Simulation summary

[r²SCAN+rVV10//rev-vdW-DF2] H2 on Cp-precovered Ru(0001) (2.5 Cp/nm²), 1.59 nm² cell (remark: the same calculation in rev-vdW-DF2 missed its lab check on clean surfaces; an adsorbed state may be short-lived; it may split as it lands; the clean surface's cell may differ in width): coverage-induced change in adsorption energy from the clean surface (positive if weaker) = 0.10 eV
[rev-vdW-DF2] MoI adsorbed on Mo(110) already carrying 8.0 O adatoms per square nanometre, 1.12 nm² cell (remark: this method missed its lab check on clean surfaces; the layer rearranges into a higher form than its reference, and a lower one may exist; an adsorbed state may be short-lived): coverage-induced change in adsorption energy from the clean surface (positive if weaker) = 0.92 eV
[RPBE//rev-vdW-DF2] atomic H adsorbed on Rh(111) precovered with 1.3 acac per nm², 1.57 nm² cell, acac: acetylacetonate (remark: the same calculation in rev-vdW-DF2 missed its lab check on clean surfaces; the clean surface's cell may differ in width): coverage-induced change in adsorption energy from the clean surface (positive if weaker) = 0.02 eV
[optB88-vdW//rev-vdW-DF2] Zn(C2H5)2 adsorbed on Ir(111) already carrying 15.5 Zn adatoms per square nanometre, 1.03 nm² cell (remark: the same calculation in rev-vdW-DF2 missed its lab check on clean surfaces; an adsorbed state may be short-lived; it may split as it lands): coverage-induced change in adsorption energy from the clean surface (positive if weaker) = 1.24 eV
[rev-vdW-DF2] adsorbed CH3 on the Al/Ni-terminated (110) surface of NiAl at a cyclopentadienyl precoverage of 2.4 nm⁻², 1.64 nm² cell (remark: this method missed its lab check on clean surfaces; the search may have missed a lower arrangement of the layer; the clean surface's cell may differ in width): coverage-induced change in adsorption energy from the clean surface (positive if weaker) = 0.11 eV